When gaseous Co(allyl)(CO)2 (name: (allyl)dicarbonylcobalt) is calculated with B2GP-PLYP-D3(BJ)//ωB97X-D3(BJ) (remark: not checked against measurements; the double hybrid and the other functionals disagree; spin-contaminated; this method's vertical and adiabatic electronic energies are in an impossible order, so at least one is poor), the EA_ad is -0.60 eV.